Compound  Method  Work of interfacial separation [J m-2]  Minimum interfacial distance [Å]  Φ(film) − Φ(substrate) [eV]
Fm-3m YB12(100) on Pm-3m YMg(100)  r2SCAN+rVV10  3.70  2.46  2.24
Co₂MnAl(100) [Fm3̄m] grown on ZrSiSe(001) [P4/nmm]  r2SCAN+rVV10  1.64  2.28  -0.509